First-principles data

Q: What does DFT (r2SCAN) give for BeCdSn2As4 (space group I-4)?
A: The hole mass (harmonic mean over directions) is 0.096 m_e.

Task: estimate the DFT (r2SCAN) result for RbKO (space group #216) (remark: doubtful).
Answer: hole mass (harmonic mean over directions) 3.650 m_e